Simulation summary

Q: What does TPSS give for RuTiBa2O6 in P4/mmm, tetragonal?
A: The near-Fermi-level density of states (DOS, window half-width ≈ 0.4 eV) is 0.251 states/eV per atom, the spin polarization P close to the Fermi level is -15.92 % and the maximum local spin moment is 1.243 μB.

Q: What does revTPSS give for VTaC2 in Imm2, orthorhombic?
A: The near-Fermi-level density of states (DOS, window half-width ≈ 0.4 eV) is 0.816 states/eV per atom.

Task: estimate the r2SCAN+D3(BJ)-ATM result for HfSeTe in C2/m.
Answer: near-Fermi-level density of states (DOS, window half-width ≈ 0.4 eV) 0.123 states/eV per atom

Q: What does r2SCAN give for CaIn2 in Fd-3m?
A: The near-Fermi-level density of states (DOS, window half-width ≈ 0.4 eV) is 0.448 states/eV per atom.